First-principles data

We ran r²SCAN, with the LDA for the positron on hexagonal LaTaNi₂Si₂ (P6̄m2) and found that its positron lifetime in the perfect crystal is 163 ps. We ran two-component LDA on rhombohedral CoPtO₂ (platinum cobaltate) (R3̄m) and found that its positron lifetime in the perfect crystal is 112 ps. We ran r²SCAN, with the LDA for the positron on cubic perovskite AgNiF₃ (Pm3̄m) and found that its positron lifetime in the perfect crystal is 137 ps. We ran r²SCAN, with the LDA for the positron on cubic Cu₃Ru₄O₁₂ (Im3̄) and found that its positron lifetime in the perfect crystal is 189 ps. We ran r²SCAN, with the LDA for the positron on orthorhombic Re₃CoB₃ (Cmcm) and found that its positron lifetime in the perfect crystal is 89 ps. We ran r²SCAN, with the LDA for the positron on Zn3Al2S6 (C2) and found that its positron lifetime in the perfect crystal is 237 ps. We ran r²SCAN, with the LDA for the positron on cubic Nb₆V₂O₇ (Fm3̄m) and found that its positron lifetime in the perfect crystal is 110 ps. We ran r²SCAN, with the LDA for the positron on tetragonal CaV₄O₉ (P4/n) and found that its positron lifetime in the perfect crystal is 186 ps.